Q: What does DFT (r2SCAN) give for Sr<sub>3</sub>AlHO<sub>4</sub> [#140]?
A: The energy above hull (E<sub>hull</sub>) is 0.0 meV per atom, the atomization energy per atom is 5.28 eV/atom and the density is 4.65 g/cm^3.

Q: What does DFT (r2SCAN) give for KSn(SO<sub>4</sub>)F [#2]?
A: The energy above hull (E<sub>hull</sub>) is 59 meV per atom, the atomization energy per atom is 4.33 eV/atom, the density is 3.40 g/cm^3 and the formation energy per atom including spin-orbit coupling is -1.910 eV/atom.